Computed values

formula & case & functional & remark & result \\
\hline
Si$_{0.5}$Ge$_{0.5}$(100)-(2×1), with one H on each dimer atom & etch step (*Ge)2GeF2 + HF(g) + H2O(g) → (*Ge)GeF3 + *GeH + H2O(g) (HF breaking the Ge-Ge back bond, with H2O as the proton's relay; once the site has reacted with 1 HF), 1.22 nm² surface cell & r2SCAN+rVV10 & one random arrangement of the alloy & product-state length of the new Ge-F bond 1.75 Å; product-state length of the new Ge-H bond 1.54 Å \\
Ge(111) with a monolayer of H (one on each outermost Ge atom) & etch step (*Ge)3GeH + HF(g) + HF(g) → (*Ge)3GeF + HF(g) + H2(g) (HF replacing H, with a second HF as the proton's relay), 1.25 nm² surface cell & r2SCAN+rVV10 & - & final-state length of the newly formed Ge–F bond 1.77 Å \\
Si(100)-(2×1) slab fully F-capped at the dimers, one F per dimer atom & etch step (*Ge)SiF3 + F2(g) → *GeF + SiF4(g) (F2 breaking the last Si-Ge back bond; once the site has reacted with 2 F2; Ge in place of two of the site's Si neighbours), 1.18 nm² surface cell & r2SCAN+rVV10 & - & product-state length of the new Ge-F bond 1.78 Å \\